Simulation summary

| formula | symmetry | functional | E_f [eV/atom] |
|---|---|---|---|
| LiBaScAs2 | I-4m2, No. 119 | MACE-MPA-0 (machine-learned potential) | -1.09 |